Computed values

Crystal	Symmetry	Case	Method	Result
monoclinic Th2Si(P2O7)3	No. 11	spin polarisation off	r2SCAN	formation energy -2.8 eV atom⁻¹
orthorhombic CsInSiS4	No. 23	-	r2SCAN+rVV10	computed minimum direct band gap 3.39 eV
cubic LiMg2Pt	No. 225	wavelength: 800, thickness: 10	PBEsol	CIE 1976 colour parameter b* 18; chroma C* 19; solar absorption efficiency of a flat surface 25 %; visible light transmittance of a film 10 nm thick 44 %; bandwidth of hyperbolic dispersion 0.00 eV; polarization contrast in reflectance at 800 nm 0 points
triclinic mercury(I) perrhenate	No. 2	-	r2SCAN	volume 18 Å³/atom
tetragonal CeRhPt4Si	No. 123	-	isotropic Eliashberg theory in r2SCAN	r2SCAN-based critical temperature within the isotropic Migdal–Eliashberg formalism 0.0 K
orthorhombic FrTaB2O6	No. 31	-	r2SCAN	net spin moment 0.0 μ_B/atom
tetragonal LiMg4Au5Ge5	No. 82	-	r2SCAN	volume 19 Å³/atom
orthorhombic Sc2HfSe4	No. 65	-	r2SCAN+rVV10	volume 22 Å³/atom